Task: estimate the MVS result for the (10-10) surface plane of Al$_{2}$Rh in P-62m (18.4 Å thick film).
Answer: near-Fermi-level density of states (DOS, window half-width ≈ 0.2 eV) 0.330 states/eV per atom

Q: What does SCAN give for the point defect Li$_{\mathrm{Ge}}$ in Y$_{5}$Ge$_{3}$ in P6$_{3}$/mcm (x_Li = 8.33%)?
A: The near-Fermi-level density of states (DOS, window half-width ≈ 0.4 eV) is 0.655 states/eV per atom.

Q: What does r²SCAN+D4 give for the (100) surface of Cd2SeTe in P4/nmm (6.2 Å film)?
A: The work function is 4.91 eV.

Task: estimate the r²SCAN result for the (11-20) surface plane of Ag$_{2}$PdBa in R-3m (9.3 Å thick film).
Answer: nearest-neighbor distance averaged over all atoms 2.841 Å, distance between the top and bottom atomic planes of the slab 7.027 Å and minimum interatomic distance 2.692 Å

Q: What does vdW-DF2 give for the point defect V$_{\mathrm{Pb}}^{×}$ (site 2 of 4) in SnPb$_{7}$Se$_{8}$ in P-1 (32-atom cell, μ$_{i}$ = μ$_{i}$(pure element)) (remark: doubtful: it includes the strain energy of another functional's geometry)?
A: The formation energy is 1.94 eV.

Task: estimate the r²SCAN result for Co3B in Pnma.
Answer: magnetic moment 1.05 μ_B/atom
In the lab, it shows a saturation moment per atom of 0.833 μB (Fe3C type).

Task: estimate the r²SCAN result for PbCd5Se6 in R3.
Answer: unit-cell parameter a 7.722 Å and length of lattice vector c 21.16 Å

Q: What does r²SCAN give for YMg$_{4}$Sr$_{3}$ in P4/mmm?
A: The unit-cell parameter a is 4.065 Å and the length of lattice vector c is 16.58 Å.

Task: estimate the r²SCAN result for Ga$_{2}$Rh$_{2}$Ge in C2/m.
Answer: V/N 15.5 A^3/atom

Task: estimate the LDA result for LaScPtNiZn4 in Amm2.
Answer: near-Fermi-level density of states (DOS, window half-width ≈ 0.4 eV) 0.527 states/eV per atom

Task: estimate the PBEsol result for the (110) surface plane of AlNiIrZr in F-43m (4.4 Å thick film).
Answer: work function 3.85 eV

Q: What does HSE06 give for the point defect Mg$_{\mathrm{Ga}}^{×}$ in ordered Mg$_{0.75}$Zn$_{0.25}$Ga in P-1 (32-atom cell, μ$_{i}$ = μ$_{i}$(pure element)) (remark: doubtful: it includes the strain energy of another functional's geometry)?
A: The formation energy is 0.22 eV.

Task: estimate the HSEsol result for ordered MgSe$_{0.5}$Te$_{0.5}$ in P4/mmm.
Answer: calculated electronic band gap 1.38 eV

Task: estimate the PBEsol result for Ni$_{2}$PdCoFe$_{4}$ in I4mm (remark: without LO-TO splitting).
Answer: ω$_{max}$(Γ) 297 cm-1

Task: estimate the rev-vdW-DF2 result for an atomically thin sheet of BiSF in P3m1 (N = 3 layers) (remark: doubtful).
Answer: IP 7.16 eV

Task: estimate the HSE06 result for the (010) surface plane of double perovskite strontium yttrium tantalate (11.7 Å thick film).
Answer: surface energy γ 1.19 J/m2